compound, symmetry, system, method, remark, result
hexagonal RbZnP, No. 187, "(11-20) surface plane, 8.1 Å slab", HSE06, -, E_surf 0.41 J m⁻²
MnAu3, -, "(100) surface slab, thickness ~8 Å, Cu replacing the outermost Au atoms", PBEsol, -, electronic density of states near the Fermi level (within about 0.2 eV) 0.491 states/eV per atom; spin polarisation in the vicinity of the Fermi level -32.89 %; highest spin moment of any atom 4.192 μB
cubic RhNi3, No. 221, -, PET-OMat-S (machine-learned potential), -, "polycrystalline P-wave velocity 5.687 km s⁻¹; speed of sound (shear waves, polycrystal) 3.034 km s⁻¹; Debye temperature derived from elastic moduli 444.0 K"
monoclinic Sc5SbSe4, No. 12, "chlorine dopant on a selenium site (site 1 of 2), substitution level 1/12", r2SCAN, -, electronic density of states near the Fermi level (within about 0.4 eV) 0.579 states/eV per atom
tetragonal Ba5Ga, No. 123, "(110) surface plane, 5.8 Å slab", r2SCAN, -, mean NN distance 3.836 Å; separation of the film's two opposite outermost atomic planes 3.204 Å; min. internuclear distance 3.303 Å
orthorhombic Ca2CdSb2, No. 36, "(010) surface plane, 8.6 Å slab", PBEsol+D3(BJ), -, VBM depth below vacuum 3.28 eV
Ba2Cu3O5, Immm, -, MACE-MPA-0 (machine-learned potential), -, average volume per atom 14.4 Å³/atom
cubic PtGaGe, No. 216, "(110) surface plane, 6.3 Å slab", r2SCAN, -, electron work function 4.72 eV
YRhPtSi2, I-4m2, -, HSE06, -, electronic density of states near the Fermi level (within about 0.4 eV) 0.393 states/eV per atom
hexagonal Ni3N, -, "oxygen dopant on a nitrogen site, substitution level 1/6", PBEsol+DMFT, -, maximum dynamically screened moment of a d shell in the paramagnetic state 0.164 μB; instantaneous d-shell moment (maximum over sites) 1.073 μB
TaNb3C2N2, P-6m2, "neutral Nb vacancy (next to 3 C and 3 N), 32-atom cell, from the pure elements", PBEsol, -, E_f 3.82 eV
MgNi6In5, C2/m, -, EV93, -, computed E_gap 0.00 eV
monoclinic Li4MgCdCo2N4, No. 6, -, PBEsol+SOC, not the ground state, electronic density of states near the Fermi level (within about 0.4 eV) 0.439 states/eV per atom; highest spin moment of any atom 2.103 μB; maximum on-site orbital magnetic moment (absolute value) 0.140 μB
Ga5PSb4, Imm2, "(100) surface, 8.5 Å film", HSE06, -, computed min. direct gap 1.346 eV
rhombohedral Pd2AuBi4, No. 166, -, LDA, doubtful: it includes the strain energy of another functional's geometry, E_f -0.15 eV per atom
triclinic RbCdInIBr5, No. 1, -, PBEsol, -, ε∞ (isotropic average) 3.453; direction-averaged n(0) 1.858
monoclinic In3AlN2P2, No. 8, -, PBEsol, doubtful: it relaxed to a cell whose proportions differ from the given one's by over 8%, average volume per atom 18.5 Å³/atom
double perovskite Ba2DyNbO6, -, "antimony dopant on a niobium site, substitution level 1/4", r2SCAN, "doubtful: the cells may be in different spin or electronic states, so their differences needn't come from the stated change", electronic density of states near the Fermi level (within about 0.4 eV) 0.325 states/eV per atom; highest spin moment of any atom 4.973 μB
hexagonal Sc3Ru2In3, No. 189, -, r2SCAN, -, electronic density of states near the Fermi level (within about 0.4 eV) 0.652 states/eV per atom
cubic V3Cr5, No. 229, "neutral vanadium vacancy, 32-site supercell, μ_Cr at the Cr-rich limit", MACE-MPA-0 (machine-learned potential), -, E_f 3.55 eV
triclinic ZrTiSi4, No. 2, "(010) surface plane, 10.0 Å slab", OFR2, doubtful: it includes the strain energy of another functional's geometry, E_surf 1.73 J m⁻²
orthorhombic Pb8SSe6Te, No. 65, "neutral selenium vacancy (site 2 of 2), 32-atom cell, chemical potentials of the pure elements", PBEsol, -, E_f 2.21 eV
monoclinic PdAu2Cu2Zn2, No. 12, -, r2SCAN, -, min. internuclear distance 2.623 Å
GaAl4N2P3, I-4m2, "(100) surface, 3.6 Å film", PBEsol, -, E_surf 0.80 J m⁻²